Q: What does r2SCAN+rVV10 give for Na2TlGdI6 in C2?
A: The principal EFG component Vzz at the Tl site is -3.40 ×10²¹ V/m², the asymmetry parameter of the electric field gradient at Tl is 0.33, the principal EFG component Vzz at the Gd site is 0.42 ×10²¹ V/m², the asymmetry parameter of the electric field gradient at Gd is 0.41, the absolute value of eQV_zz/h at the gadolinium nucleus is 13.0 MHz and the highest pure quadrupole resonance frequency of gadolinium is 6.67 MHz.

Task: estimate the r²SCAN result for BaCa2LaRh in P4/mmm, No. 123.
Answer: principal EFG component Vzz at the Rh site 13.7 ×10²¹ V/m² and asymmetry parameter of the electric field gradient at Rh 0.00

Q: What does r2SCAN+rVV10 give for C10H7Br2NO3S in P-1, No. 2?
A: The principal EFG component Vzz at the N site is -6.55 ×10²¹ V/m², the asymmetry parameter of the electric field gradient at N is 0.04, the absolute value of eQV_zz/h at the nitrogen nucleus is 3.24 MHz, the highest pure quadrupole resonance frequency of nitrogen is 2.46 MHz, the principal EFG component Vzz at the S site is 18.3 ×10²¹ V/m² and the asymmetry parameter of the electric field gradient at S is 0.50.

Q: What does r²SCAN give for HfTa4Mo5 in P4/mmm, No. 123?
A: The principal EFG component Vzz at the Hf site is -2.24 ×10²¹ V/m², the asymmetry parameter of the electric field gradient at Hf is 0.00, the absolute value of eQV_zz/h at the hafnium nucleus is 183 MHz and the highest pure quadrupole resonance frequency of hafnium is 39.1 MHz.

Task: estimate the r²SCAN result for LaWFe11 in Imm2, No. 44.
Answer: principal EFG component Vzz at the La site 9.28 ×10²¹ V/m², asymmetry parameter of the electric field gradient at La 0.26, absolute value of eQV_zz/h at the lanthanum nucleus 46.2 MHz, highest pure quadrupole resonance frequency of lanthanum 9.84 MHz, principal EFG component Vzz at the W site 16.1 ×10²¹ V/m² and asymmetry parameter of the electric field gradient at W 0.99

Task: estimate the r²SCAN result for Ba3In2WO9 in Immm, No. 71.
Answer: principal EFG component Vzz at the W site 2.68 ×10²¹ V/m² and asymmetry parameter of the electric field gradient at W 0.30

Q: What does r2SCAN+rVV10 give for Ca3MgI2Br6 in C2/m, No. 12?
A: The principal EFG component Vzz at the Mg site is -0.79 ×10²¹ V/m², the asymmetry parameter of the electric field gradient at Mg is 0.27, the absolute value of eQV_zz/h at the magnesium nucleus is 3.82 MHz, the highest pure quadrupole resonance frequency of magnesium is 1.13 MHz, the principal EFG component Vzz at the I site is 15.3 ×10²¹ V/m² and the asymmetry parameter of the electric field gradient at I is 0.85.

Q: What does r²SCAN give for TaNb3(PO4)6 in R3, No. 146?
A: The principal EFG component Vzz at the Ta site is 2.77 ×10²¹ V/m², the asymmetry parameter of the electric field gradient at Ta is 0.00, the absolute value of eQV_zz/h at the tantalum nucleus is 212 MHz and the highest pure quadrupole resonance frequency of tantalum is 45.4 MHz.

Q: What does r²SCAN give for YCoIrB2 in I-4m2, No. 119?
A: The principal EFG component Vzz at the B site is 1.01 ×10²¹ V/m², the asymmetry parameter of the electric field gradient at B is 0.39, the absolute value of eQV_zz/h at the boron nucleus is 0.990 MHz and the highest pure quadrupole resonance frequency of boron is 0.508 MHz.

Task: estimate the r²SCAN result for GaCr4S8 in F-43m, No. 216.
Answer: principal EFG component Vzz at the Ga site 0.00 ×10²¹ V/m², principal EFG component Vzz at the Cr site -0.30 ×10²¹ V/m², asymmetry parameter of the electric field gradient at Cr 0.00, absolute value of eQV_zz/h at the chromium nucleus 1.09 MHz and highest pure quadrupole resonance frequency of chromium 0.544 MHz

Task: estimate the r2SCAN+rVV10 result for ilmenite-type TlSbO3 in R-3, No. 148.
Answer: principal EFG component Vzz at the Tl site -11.4 ×10²¹ V/m², asymmetry parameter of the electric field gradient at Tl 0.00, principal EFG component Vzz at the Sb site 4.16 ×10²¹ V/m², asymmetry parameter of the electric field gradient at Sb 0.00, absolute value of eQV_zz/h at the antimony nucleus 54.6 MHz and highest pure quadrupole resonance frequency of antimony 16.4 MHz

Q: What does r²SCAN give for SrMg6Zn3 in P21/m?
A: The principal EFG component Vzz at the Sr site is 3.17 ×10²¹ V/m², the asymmetry parameter of the electric field gradient at Sr is 0.93, the absolute value of eQV_zz/h at the strontium nucleus is 23.4 MHz and the highest pure quadrupole resonance frequency of strontium is 3.61 MHz.